Computed values

HSE06 on r²SCAN geometries gives an O atom (bonded to 1 In, 1 Ga and 1 Zn; 2.84 Å from the defect) at an O vacancy holding two H (charge +2; as one H on metal and a hydroxyl; the missing O was bonded to 1 In, 2 Ga and 1 Zn; nearest metals Ga at 1.7 Å, Ga at 2.2 Å, In at 2.4 Å, Zn at 2.5 Å and Zn at 3.6 Å) in amorphous oxide with a metal composition of In:Ga:Zn = 1:2:1 (remark: such values missed their lab check; a learned potential made the glass) a ¹⁷O C_Q of 5.08 MHz. HSE06 on r²SCAN geometries gives an O atom (neighbours Ga at 1.86 Å (which has 4 O), Zn at 1.99 Å (4 O), Zn at 2.00 Å (5 O), In at 2.42 Å (6 O); 2.08 Å from the defect) at an O vacancy (charge +2; the missing O was bonded to 2 In and 2 Zn; nearest metals Zn at 2.3 Å, In at 2.4 Å, Zn at 2.5 Å, In at 2.6 Å and Zn at 3.0 Å) in amorphous In-Ga-Zn oxide (In:Ga:Zn = 5:1:6) (remark: such values missed their lab check; a learned potential made the glass; the sign means little, as η is near 1) a ¹⁷O C_Q of -1.14 MHz and an EFG asymmetry parameter η of 0.50. HSE06 on r²SCAN geometries predicts that an O atom (bonded to 4 In; 3.17 Å from the defect) at an O vacancy holding two H (charge +2; as one H on metal and a hydroxyl; the missing O was bonded to 3 In; nearest metals In at 2.0 Å, In at 2.2 Å, In at 2.2 Å, Ga at 3.0 Å and Zn at 3.1 Å) in amorphous oxide with a metal composition of In:Ga:Zn = 4:2:3 (remark: such values missed their lab check; a learned potential made the glass) has a ¹⁷O C_Q of 2.93 MHz. HSE06 on r²SCAN geometries gives an O atom (bonded to 1 In and 2 Ga; 3.65 Å from the defect) at interstitial H (charge -1; as a hydroxyl; nearest metals Ga at 2.4 Å, Zn at 2.6 Å, In at 2.8 Å, In at 2.9 Å and Ga at 3.2 Å) in amorphous oxide with a metal composition of In:Ga:Zn = 1:4:1 (remark: such values missed their lab check; a learned potential made the glass; metals trap two of the electrons, and in HSE06 such forms are almost never as stable as charge +1) a ¹⁷O C_Q of 4.81 MHz. LAK on r²SCAN geometries predicts that an O atom (bonded to 4 In; 3.26 Å from the defect) at interstitial H (charge -1; as a hydroxyl; nearest metals Ga at 2.5 Å, In at 2.6 Å, In at 2.9 Å, Ga at 3.0 Å and In at 3.1 Å) in amorphous In-Ga oxide (In:Ga = 3:1) (remark: such values missed their lab check; a learned potential made the glass; metals trap two of the electrons, and in HSE06 such forms are almost never as stable as charge +1) has a ¹⁷O C_Q of -3.03 MHz. HSE06 on r²SCAN geometries gives an O atom (bonded to 1 In, 1 Ga and 1 Zn; 2.43 Å from the defect) at an O vacancy (charge 0; the missing O was bonded to 1 In and 2 Ga; nearest metals Ga at 1.6 Å, Ga at 1.6 Å, In at 2.7 Å, Ga at 3.2 Å and Zn at 3.3 Å) in amorphous oxide with a metal composition of In:Ga:Zn = 2:1:2 (remark: such values missed their lab check; a learned potential made the glass) a ¹⁷O C_Q of 4.16 MHz. LAK on r²SCAN geometries predicts that an O atom (bonded to 1 Ga and 2 Zn at 1.84 to 1.95 Å) in a-InGaZnO<sub>4</sub> at a low density of 5.24 g/cm³ (defect-free, quenched sample 7) (remark: such values missed their lab check; a learned potential made the glass) has a ¹⁷O C_Q of 5.12 MHz. HSE06 on r²SCAN geometries gives an O atom (bonded to 2 In and 1 Zn at 1.96 to 2.14 Å) in amorphous indium-zinc oxide (1:1 In:Zn) (defect-free, quenched sample 1) (remark: such values missed their lab check; a learned potential made the glass) a ¹⁷O C_Q of 4.60 MHz.